DFT results

Au_Si in 4H-carborundum (P63mc) (hexagonal Si site, spin moment 2 μB in charge state +1 and 3 μB in charge state 0) was studied in DD-r2SCAN (remark: such values missed their lab check), where its 0 K emission peak width (FWHM) for capture of a CBM electron by the +1 charge state equals 0.33 eV.
Interstitial Ti in monoclinic HfO2 (P21/c) (net spin 0 μB at charge +2 and 1 μB at charge +1) was studied in hybrid DFT (HSE06) (remark: the spin is unsure; a lower electronic state was found; such values missed their lab check), where its 0 K emission peak width (FWHM) for capture of a CBM electron by the +2 charge state equals 0.49 eV.
Within DD-r2SCAN, interstitial Zr in diamond cubic Si (Fd-3m) (net spin 2 μB at charge +2 and 3 μB at charge +1) (remark: the spin is unsure; such values missed their lab check) is found to have a 0 K emission peak width (FWHM) for capture of a CBM electron by the +2 charge state of 0.10 eV and an emission bandwidth at 0 K for hole capture by a center of charge +1 of 0.11 eV.
Hf_Si in beta-trisilicon tetranitride (N↑ − N↓ equivalent to 0 μB at q = 0 and 1 μB at q = -1) was studied in HISS (remark: such values missed their lab check), where its emission bandwidth at 0 K for hole capture by a center of charge -1 equals 0.60 eV.
Mo_i in wurtzite gallium mononitride (P63mc) (total magnetic moment 2 μB for q = +4 and 3 μB for q = +3, metastable configuration at q = +4) was studied in hybrid DFT (HSE06) (remark: such values missed their lab check), where its 0 K emission peak width (FWHM) for capture of a CBM electron by the +4 charge state equals 0.46 eV.
Within hybrid DFT (HSE06), Rh on Si's site in zinc-blende SiGe (F-43m) (an ordered alloy, net spin 1 μB at charge 0 and 0 μB at charge -1) (remark: the same atoms are lower as another defect; such values missed their lab check) is found to have a 0 K emission peak width (FWHM) for capture of a CBM electron by the 0 charge state of 0.10 eV and an emission bandwidth at 0 K for hole capture by a center of charge -1 of 0.12 eV.
Within hybrid DFT (HSE06), Si_N in wurtzite aluminium nitride (P63mc) (N↑ − N↓ equivalent to 1 μB at q = 0 and 0 μB at q = -1) (remark: such values missed their lab check) is found to have a 0 K emission peak width (FWHM) for capture of a CBM electron by the 0 charge state of 0.51 eV and an emission bandwidth at 0 K for hole capture by a center of charge -1 of 0.49 eV.